DFT results

- CrB (Pnma): r2SCAN minimum B–B interatomic distance 1.78 angstrom, first-neighbor distance r(Cr–B) 2.16 angstrom
- NiSi4P4 (P1, no. 1): r2SCAN first-neighbor distance r(Si–P) 2.22 angstrom, first-neighbor distance r(Ni–Si) 2.24 angstrom
- Pt12Cr3V (P4/mmm, no. 123): r2SCAN minimum Pt–Pt interatomic distance 2.73 angstrom, first-neighbor distance r(V–Pt) 2.73 angstrom, first-neighbor distance r(Cr–Pt) 2.74 angstrom
- Au6SnSb (I4/mmm): r2SCAN minimum Au–Au interatomic distance 2.77 angstrom, first-neighbor distance r(Au–Sn) 2.80 angstrom, first-neighbor distance r(Au–Sb) 2.85 angstrom
- Ti4MnCo (P4/mmm): r2SCAN first-neighbor distance r(Ti–Co) 2.58 angstrom, first-neighbor distance r(Ti–Mn) 2.79 angstrom
- Au3AgMg4 (R-3m, no. 166): r2SCAN first-neighbor distance r(Mg–Au) 2.80 angstrom, first-neighbor distance r(Mg–Ag) 2.85 angstrom
- Ba2LaPuO6 (P21/c): r2SCAN first-neighbor distance r(Pu–O) 2.14 angstrom, first-neighbor distance r(La–O) 2.39 angstrom, first-neighbor distance r(Ba–O) 2.68 angstrom
- SnGaPt5 (P4/mmm, no. 123): r2SCAN first-neighbor distance r(Pt–Ga) 2.54 angstrom, first-neighbor distance r(Pt–Sn) 2.83 angstrom